Computed values

An H atom (neighbours Zn at 1.58 Å (which has 3 O), Ga at 1.79 Å (4 O); nearest O at 2.39 and 2.56 Å) at an O vacancy with one H 3.1 Å away (charge 0; as H on metal; the missing O was bonded to 1 In, 1 Ga and 2 Zn; the metals nearest to the vacant site are Zn at 1.9 Å, In at 2.2 Å, In at 2.4 Å, Ga at 2.7 Å and Ga at 3.4 Å) in In-Ga-Zn oxide (amorphous, 4:2:3 metal atomic ratio) was studied in r2SCAN (remark: a learned potential made the glass; it may ionize in a larger cell; this form is never the stable one in HSE06), where its s-orbital spin population in the atom's PAW sphere equals 0.006 electrons.
A Ga atom (neighbours O at 1.79, 1.84, 1.87 and 1.89 Å; nearest metal Zn at 2.80 Å; 6.04 Å from the defect) at an O vacancy holding one H (charge 0; as H on metal; the missing O was bonded to 1 Ga and 3 Zn; nearest metals Zn at 1.7 Å, Zn at 2.0 Å, Ga at 2.2 Å, Zn at 2.7 Å and Zn at 3.0 Å) in amorphous Ga-Zn-O with Ga:Zn = 1:1 was studied in HSE06 on r2SCAN geometries (remark: a learned potential made the glass; it may ionize in a larger cell; this form is never the stable one in HSE06), where its s-orbital spin population in the atom's PAW sphere equals 0.004 electrons, its spin-up minus spin-down p occupancy of the atom's PAW sphere equals 0.002 electrons and its d-projected spin population within the atomic PAW sphere equals 0.000 electrons.
An O atom (neighbours Zn at 1.88 Å (which has 4 O), In at 2.07 Å (4 O), In at 2.18 Å (5 O); 3.01 Å from the defect) at an O vacancy with one H 2.6 Å away (charge 0; as H on metal; the missing O was bonded to 4 In; the metals nearest to the vacant site are In at 2.1 Å, In at 2.2 Å, In at 2.6 Å, In at 2.7 Å and Ga at 3.6 Å) in low-density amorphous InGaZnO4 (5.53 g/cm³) was studied in LAK on r2SCAN geometries (remark: a learned potential made the glass; this form is never the stable one in HSE06), where its s-orbital spin population in the atom's PAW sphere equals 0.003 electrons and its spin-up minus spin-down p occupancy of the atom's PAW sphere equals 0.057 electrons.
Within r2SCAN, a Ga atom (neighbours O at 1.86, 1.90, 1.99, 2.11, 2.22 and 2.22 Å; nearest metal Ga at 2.89 Å; 5.14 Å from the defect) at an O vacancy holding one H (charge 0; as H on metal; the missing O was bonded to 3 Ga; nearest metals Ga at 2.0 Å, Ga at 2.0 Å, Ga at 2.1 Å, Ga at 3.2 Å and Ga at 3.4 Å) in amorphous Ga-Zn-O with Ga:Zn = 5:1 (remark: a learned potential made the glass; it may ionize in a larger cell; this form is never the stable one in HSE06) is found to have a s-orbital spin population in the atom's PAW sphere of 0.010 electrons, a spin-up minus spin-down p occupancy of the atom's PAW sphere of 0.005 electrons and a d-projected spin population within the atomic PAW sphere of 0.000 electrons.
Within HSE06 on r2SCAN geometries, a Ga atom (neighbours O at 1.92, 1.93 and 2.04 Å; H at 1.54 Å; nearest metal Ga at 3.15 Å; 1.54 Å from the defect) at an O vacancy with one H 2.3 Å away (charge 0; as H on metal; the missing O was bonded to 2 Ga and 1 Zn; the metals nearest to the vacant site are Ga at 1.6 Å, Zn at 2.6 Å, Ga at 2.9 Å, Zn at 3.4 Å and Ga at 3.4 Å) in In-Ga-Zn oxide (amorphous, 2:3:1 metal atomic ratio) (remark: a learned potential made the glass; this form is never the stable one in HSE06) is found to have a s-orbital spin population in the atom's PAW sphere of 0.006 electrons, a spin-up minus spin-down p occupancy of the atom's PAW sphere of 0.006 electrons and a d-projected spin population within the atomic PAW sphere of 0.001 electrons.
Within HSE06 on r2SCAN geometries, a Ga atom (neighbours O at 1.82, 1.87, 1.88 and 1.89 Å; nearest metal Ga at 2.89 Å; 6.57 Å from the defect) at an O vacancy holding one H (charge 0; as H on metal; the missing O was bonded to 1 In and 2 Ga; nearest metals Ga at 1.8 Å, Ga at 2.2 Å, In at 2.2 Å, Ga at 2.9 Å and Ga at 3.3 Å) in amorphous In-Ga-O with In:Ga = 1:5 (remark: a learned potential made the glass; it may ionize in a larger cell; this form is never the stable one in HSE06) is found to have a s-orbital spin population in the atom's PAW sphere of 0.006 electrons, a spin-up minus spin-down p occupancy of the atom's PAW sphere of 0.004 electrons and a d-projected spin population within the atomic PAW sphere of 0.001 electrons.
Within LAK on r2SCAN geometries, a Ga atom (neighbours O at 1.88, 1.91, 1.96, 2.01 and 2.04 Å; nearest metal Ga at 2.86 Å; 4.31 Å from the defect) at an O vacancy (charge +1; the missing O was bonded to 2 Ga and 1 Zn; nearest metals Ga at 1.8 Å, Zn at 1.9 Å, Ga at 2.2 Å, Ga at 2.7 Å and Zn at 3.3 Å) in amorphous Ga-Zn-O with Ga:Zn = 2:1 (remark: a learned potential made the glass; this form is never the stable one in HSE06) is found to have a s-orbital spin population in the atom's PAW sphere of 0.005 electrons, a spin-up minus spin-down p occupancy of the atom's PAW sphere of 0.004 electrons and a d-projected spin population within the atomic PAW sphere of 0.001 electrons.